Calculated properties

Mo (Im-3m), substitutional Cu-Cl pair (both on Mo sites), 108-site supercell, 2.40 Å apart, on lattice sites 2.73 Å apart, sharing no host neighbours by PBEsol on rescaled r²SCAN geometries (remark: the same calculation in r2SCAN missed its lab check on indium's pairs in Cu and Ag) => binding energy of the complex (positive if association is favoured) 0.103 eV
Ru (P63/mmc), substitutional-interstitial Ti-B pair (Ti on the Ru site), 96-site supercell, 3.31 Å apart, sharing 3 host neighbours, B beside 6 Ru by r2SCAN (remark: not checked against measurements) => binding energy of the complex (positive if association is favoured) 0.135 eV